{"formula": "TiZrHfBa3O9", "sg": "P3m1", "xc": "DFT (r2SCAN)", "ρ [g/cm³]": 6.900, "⟨d_NN⟩ [angstrom]": 2.203, "unit-cell edge length a [angstrom]": 5.829, "lattice parameter c [angstrom]": 7.145, "avg. distance from Zr to its 6 NNs [angstrom]": 2.103, "avg. distance from Ti to its 6 NNs [angstrom]": 1.993}